- LaCF (C2/m): r2SCAN ΔHf -2.22 eV per atom
- CdSc2O2 (I4/mmm, no. 139): r2SCAN ΔHf -2.52 eV per atom
- NiSn(BO3)2 (R-3, no. 148): r2SCAN+U ΔHf -2.20 eV per atom
- UNiAs2 (P4/nmm, no. 129): r2SCAN ΔHf -0.77 eV per atom